Computed values

IrCo4 (C2/m) was studied in PBEsol, where its cell volume per atom equals 11.2 Å^3/atom.
Within HSE06, La₄BiTe₃ (No. 65) is found to have a cell volume per atom of 34.3 Å^3/atom.
Within PET-OMat-S (machine-learned potential), Zr₄Cd (No. 12) is found to have a compression modulus of 79 GPa.
Within r2SCAN, ordered Ba₀.₅Ca₀.₅HfO₃ (No. 123) is found to have a theoretical energy band gap of 4.22 eV.
Within r2SCAN, ZrCo₇ (No. 225) is found to have a compression modulus of 171 GPa.
Within N12, Cr₄CN (No. 119) is found to have a density of states within about 0.2 eV of the Fermi energy of 1.005 states/eV per atom.
Within r2SCAN, MoSi2-type Ti2Pd (I4/mmm) (+1.5% uniaxial strain along [001], other dimensions held) is found to have a density of states within about 0.2 eV of the Fermi energy of 0.618 states/eV per atom, an average Fermi velocity of 4.354 10⁵ m/s, a strain energy per atom of 1.611 meV/atom and a uniaxial stress (tension positive) of 2.567 GPa.
Al₇P₂BiSb₄ (No. 160) was studied in PET-OMat-S (machine-learned potential), where its cell volume per atom equals 27.8 Å^3/atom.